{"formula": "InGaZnO4 in the amorphous phase", "case": "Ga atom (bonded to 4 O; 3.56 Å from the defect) at interstitial H (charge -1; as H on metal; nearest metals Zn at 1.7 Å, Zn at 1.7 Å, In at 2.6 Å, Ga at 3.3 Å and Zn at 3.3 Å)", "xc": "HSE06 on r²SCAN geometries", "remark": "such values missed their lab check; a learned potential made the glass; usually not the lowest form at this charge", "C_Q(⁷¹Ga) [MHz]": 20.5}